Computed values

When the etch step *TaOCl + *Cl → TaOCl2(g) (the Ta is an adatom, and takes Cl from the terrace) on Ta(110) with 0.8 Cl per nm² on its terrace (1.23 nm² cell) is calculated with r2SCAN+rVV10, the zero-point correction to the activation barrier is -0.01 eV. When an O atom (neighbours Ga at 1.81 Å (which has 5 O), Ga at 1.91 Å (5 O), Zn at 1.94 Å (5 O)) in amorphous phase of In-Ga-Zn-O with 1:4:1 cation stoichiometry (pristine structure from quench run 4, 1 eV line broadening, absolute energy scale set by the measured peak of ZnO) is calculated with LAK with a full core hole on r2SCAN geometries (remark: such values missed their lab check; a learned potential made the glass), the onset of the O K-edge absorption (where the cross-section reaches 0.25 Mb) is 532.57 eV, the centroid of the O K-edge absorption (over 528 to 548 eV) is 538.57 eV, the peak energy of the O K-edge absorption (1st of 3 peaks) is 533.8 eV, the peak energy of the O K-edge absorption (2nd of 3 peaks) is 537.6 eV and the peak energy of the O K-edge absorption (3rd of 3 peaks) is 540.5 eV. When monoclinic (P21/c) HfO2 with Si on 3.12% of the cation sites and Ce on 3.12% of the cation sites (stress-free, one quasi-random Hf30SiCeO64 cell) is calculated with DFT (PBEsol) (remark: not checked against measurements), the shortest edge of the pseudocubic cell is 5.101 Å, the middle edge of the pseudocubic cell is 5.153 Å and the longest edge of the pseudocubic cell is 5.308 Å. When one impact of a neutral 50 eV Ne atom on clean Si(100)-p(2×2) with buckled dimers (normal impact on a slab at 0 K, aimed 0.1 Å away from the topmost Si, with a top Si atom 0.10 Å off the incident axis and another Si, 1.4 Å deep, 1.82 Å off it, taken when the force acting on the projectile is strongest) is calculated with r2SCAN meta-GGA (remark: not checked against measurements; the pseudopotentials make the closest collision's repulsion too low; one trajectory, not a mean), the potential energy (relative to the slab at rest and the projectile far away) is 27.76 eV. We ran r2SCAN+rVV10 on zinc blende ZnO doped with Sc on 12.5% of cation sites, charge-compensated by cation vacancies on 6.25% of cation sites (stress-free, Zn₃₉Sc₆O₄₈ SQS supercell, one configuration) and found that its volume per cation site is 23.28 Å³. When Bi-doped Si₃Ge (P-4m2, 1.04% of Si sites substituted, 3.8×10²⁰ cm⁻³) (chemically ordered alloy, neutral supercell dopants, site coordinated by 2 Si + 2 Ge, host r2SCAN lattice constants, mm2 site symmetry, SOC neglected) is calculated with HSE06 on r2SCAN geometries (remark: not checked against measurements; another form is close in energy, and other methods may prefer it; the sampled k-points may miss some valleys), the Fermi level above the conduction band edge is 0.285 eV. When one impact of a neutral 50 eV Ar atom on pristine molybdenum (110) surface (θi = 0° from the normal, aim point 0.1 Å off the center of the widest top-layer gap, impact parameter b = 1.56 Å (top Mo) and 1.72 Å (top Mo), T_slab = 0 K, depth = 0 at the topmost host atom, positive downward) is calculated with r2SCAN molecular dynamics (remark: one trajectory, not a mean), the kinetic energy of the projectile (at 27.9 fs) is 24.07 eV, the kinetic energy of the projectile (at 34.1 fs) is 17.50 eV, the kinetic energy of the projectile (at 38.5 fs) is 3.46 eV, the kinetic energy of the projectile (at 66.8 fs) is 1.48 eV, the kinetic energy of the projectile (at 123.9 fs) is 2.84 eV and the kinetic energy of the projectile (at 158.3 fs) is 3.04 eV. We ran r2SCAN+rVV10 on r2SCAN geometries on an extra Mo atom in amorphous Al2SiO5 (mean over cells' lowest sites) (remark: not checked against measurements; a learned potential made the glass) and found that its transition level above valence band (+3/+2) is 1.28 eV and its transition level above valence band (+2/0) is 2.81 eV. We ran PBEsol on HSE06 geometries on gallium-site rhenium in monoclinic gallium sesquioxide (charge +2, spin 1, on the Ga site with 6 O at a mean 2.00 Å, about C1 symmetry, nucleus: Ga with 4 O at 1.81 to 1.90 Å, 3.42 Å from the atom with the most spin) (remark: the isotropic part lacks core polarization) and found that its isotropic ⁶⁹Ga hyperfine coupling a is 29.3 MHz and its axial ⁶⁹Ga hyperfine coupling b (A∥ = a + 2b) is 1.97 MHz. When ruthenium diffusion by exchange with a vacancy in Al (aluminium) [Fm3̄m, cubic] (occupying the Al lattice site, associated with a missing Al atom) is calculated with optB86b-vdW on r2SCAN geometries (remark: the same calculation in r2SCAN missed its lab check on differences between solutes), the activation energy of diffusion with equilibrium vacancies is 2.42 eV and the activation energy of diffusion at a fixed vacancy concentration is 1.90 eV. We ran optB86b-vdW on r2SCAN geometries on platinum impurity atoms dissolved in ZrSi₂ (zirconium disilicide) [Cmcm, orthorhombic] (element-rich limits at μi = μi(pure element) or where a vacancy formation energy reaches zero, other compounds neglected) (remark: the same calculation in r2SCAN missed its lab check; this route is in doubt) and found that its equilibrium activation energy of diffusion by Zr vacancies, from its most stable site (Zr-rich) is 11.21 eV and its equilibrium activation energy of diffusion by Zr vacancies, from its most stable site (Si-rich) is 6.18 eV. We ran r2SCAN ΔSCF on a Zn atom (neighbours O at 1.92, 2.00 and 2.05 Å; H at 1.69 Å; nearest metal Zn at 3.03 Å; 1.69 Å from the defect) at an O vacancy holding one H (charge +1; as H on metal; the missing O was bonded to 1 Ga and 3 Zn; nearest metals Zn at 1.8 Å, Zn at 1.8 Å, Zn at 2.2 Å, Ga at 2.7 Å and Zn at 3.3 Å) in amorphous In-Ga-Zn oxide (In:Ga:Zn = 1:1:2) (remark: not checked against measurements; a learned potential made the glass; without the cell's charged background, about 0.2 eV higher per unit of positive charge) and found that its core-level Zn 2p binding-energy shift (relative to its element's mean in the defect-free film) is 0.23 eV. When the aqueous cleavage of the Ga-O bond of Ga(OH)2(H2O)-OSn(OH)3 (a cluster model of an oxide of In, Ga, Zn or Sn, such as IGZO or ITO) by H2O2 (keeping its O-O bond) (3 further explicit waters, etchant at 1 mol/L, a path on which the metal first binds the new group) is calculated with ωB97M-V/SMD//B3LYP-D4 (remark: this method missed its lab check; the change with temperature is unreliable; the metal has fewer neighbors than in many solids, so may react far more easily than its film; the metal may hold too few waters; ωB97M-V's barriers on metals are below measured ones; forms with a further bridge, which can be much lower, were left out), the Gibbs energy barrier at 80 °C (largest rise from the reactants or any minimum reached first) is 44.9 kJ/mol and the log10 of the Eyring rate per bond in s⁻¹ (80 °C, 1 mol/L of etchant) is 6.2. We ran HSE06 hybrid DFT on germanium-site cerium in ordered Ge₀.₂₅Si₀.₇₅ [P4̄m2, tetragonal] (ordered alloy) (remark: less sure for a partly filled d or f shell; a charge may not be stable; this method missed its lab check) and found that its transition level above valence band (+1/0) is 0.39 eV, its transition level below conduction band (+1/0) is 0.53 eV, its transition level above valence band (0/-1) is 0.49 eV and its transition level below conduction band (0/-1) is 0.42 eV. When germanium-site scandium in alpha-quartz germanium(IV) oxide [P3₁21, trigonal] is calculated with DD-RSH-CAM (remark: this method missed its lab check on levels), the emission width at 300 K (electron capture at charge 0) is 0.82 eV. When a Cl atom (in C2H6ClSi; bonded to Si, and to Hf of the surface) of reacted SiMe2Cl2 (split into C2H6ClSi (on Hf and O) and Cl (on Hf)) on clean m-HfO₂(1̄11) (at a coverage of 0.76/nm²) is calculated with HSE06 ΔSCF on r2SCAN+rVV10 geometries (remark: its lab check passed, but had no case like this; other products may be lower), the core-level Cl 2p3/2 binding energy (from the vacuum level of the adsorbate-free surface, calibrated to one measured line) is 205.26 eV. We ran LAK on r2SCAN geometries on an H atom (neighbours Zn at 1.61 Å (which has 3 O), In at 1.87 Å (4 O); nearest O at 2.42 and 2.54 Å) at interstitial H (charge -1; as H on metal; nearest metals Zn at 1.6 Å, In at 1.9 Å, Zn at 2.7 Å, Zn at 3.0 Å and Zn at 3.1 Å) in amorphous oxide of In and Zn in the atomic ratio 1:3 (remark: such values missed their lab check, which had only other elements; a learned potential made the glass; usually not the lowest form at this charge) and found that its quadrupole coupling C_Q of ²H is 0.060 MHz and its field-gradient asymmetry η is 0.62. When gaseous Mg(NH2)(NEt2) (name: amido(diethylamido)magnesium) is calculated with binary-encounter-Bethe (BEB) theory on G0W0 levels//ωB97X-D3(BJ) (remark: this method missed its lab check), the peak total electron-impact ionization cross section is 20.7 Å². We ran DD-RSH-CAM on magnesium-site sodium in ordered Mg₀.₅Zn₀.₅O [Pmc2₁, orthorhombic] (ordered alloy) (remark: the host's gap may be too wide; this method missed its lab check) and found that its transition level above valence band (+1/0) is 1.66 eV, its transition level below conduction band (+1/0) is 4.07 eV, its transition level above valence band (0/-1) is 2.28 eV and its transition level below conduction band (0/-1) is 3.45 eV. We ran collision-limit rate theory on PW6B95-D3(BJ)//ωB97X-D3(BJ) on the gas-phase ligand exchange Co(tmeda)Cl2 + Al(C2H5)3 → Co(tmeda)(C2H5)Cl + Al(C2H5)2Cl (tmeda: tetramethylethylenediamine) (remark: not checked against measurements; no saddle was found, and the real rate may be far lower; a second search found a slower path, over a saddle) and found that its log10 of an upper bound on the rate constant in cm³ molecule⁻¹ s⁻¹ (100 °C, high-pressure limit) is -13.1, its log10 of an upper bound on the rate constant in cm³ molecule⁻¹ s⁻¹ (200 °C, high-pressure limit) is -12.2, its log10 of an upper bound on the rate constant in cm³ molecule⁻¹ s⁻¹ (300 °C, high-pressure limit) is -11.6 and its log10 of an upper bound on the rate constant in cm³ molecule⁻¹ s⁻¹ (400 °C, high-pressure limit) is -11.2. We ran r2SCAN meta-GGA on the F_O defect in a-In-Ga-Zn-O with a cation ratio of In:Ga:Zn = 2:3:1 (relative to half a molecule each of F₂ and O₂, electron chemical potential at the CBM, O site with original nearest neighbours Ga at 1.86, 2.06 Å and In at 2.20, 2.23 Å) (remark: a learned potential made the glass; not checked against measurements; one site in one model) and found that its formation energy (charge +1) is -0.29 eV. We ran HSE06 on r2SCAN geometries on the monoclinic β polymorph of Ga₂O₃ (C2/m) with Ga-site Re doping (site fraction 8.33%, dopant density 3.2×10²¹/cm³) (ordered array of neutral impurities, 6 nearest-neighbor O, pure host's r2SCAN lattice, spin-orbit coupling neglected) (remark: not checked against measurements) and found that its computed mean energy of the minority-spin Re d level in the gap (above the valence band edge) is 4.04 eV, its computed bottom of the minority-spin Re d level in the gap (above the valence band edge) is 3.84 eV, its computed top of the minority-spin Re d level in the gap (above the valence band edge) is 4.11 eV, its filling of the minority-spin Re d level in the gap is 100 % and its share on Re of the minority-spin Re d level in the gap is 83 %. When the gas-phase protolysis ScCp3 + CH3OH → Sc(CH3O)Cp2 + CpH is calculated with ωB97X-D3(BJ), the Sc-C distance (reacting bond in the first reactant) is 2.51 Å, the Sc-C Mayer bond order (reacting bond in the first reactant) is 1.66, the Hirshfeld charge on the Sc in the first reactant is 0.43 e, the H-O distance (reacting bond in the second reactant) is 0.96 Å and the H-O Mayer bond order (reacting bond in the second reactant) is 0.98. When SiGe (space group F-43m) doped with 3.7×10²⁰ cm⁻³ Be occupying 1.56% of the Si sublattice (chemically ordered alloy, periodic neutral impurities, r2SCAN lattice of the undoped host) is calculated with r2SCAN meta-GGA (remark: not checked against measurements), the mean linear lattice strain if the cell were freed is -0.094 %, the linear lattice strain per dopant density is -2.58 Å³ and the computed change in the band gap from the dopants' lattice strain alone is -0.004 eV.